First-principles data

Calculations on Ta2Ti2Cu3O12 (Pn-3) with r²SCAN+U yield a heat of formation of -2.5 eV atom⁻¹.

With HSE, we obtain for BeB2S4 (I-4) a heat of formation of -0.7 eV atom⁻¹.